Calculated properties

With revPBE+D3(BJ), we obtain for a Ge substitutional on Ga (GeGa) (next to 1 Ga and 3 Se) in trigonal ordered In0.25Ga0.75Te0.5Se0.5 in P3m1 (substituted fraction x = 1/12) (remark: doubtful: the moment doesn't fit the electron count, so bands are partly filled on this k-mesh) a net spin moment of the cell of 0.751 μB and a largest spin moment on one atom of 0.115 μB.